Simulation summary

- alpha-ZrI2, 2D slab, 4 layers: HSE06+D3 calculated band gap 0.7 eV; vs measured: bulk ZrI2 (α (β-MoTe2 type), P21/m): band gap = 0.1 eV (approximate, electrical)
- ThNiSi (I41md), (110) surface, 7.1 Å film: r²SCAN+rVV10 calculated band gap 0.0 eV